Simulation summary

Q: What does PET-OMat-S (machine-learned potential) give for the (010) surface of Mg3LaY2Ir3 (space group Amm2) (12.5 Å film)?
A: The surface energy is 1.11 J/m^2.